Simulation summary

Q: What does r²SCAN+rVV10 give for ordered Ga0.5Al0.5Sb in P-4m2, tetragonal?
A: The V/N is 29 Å3/atom.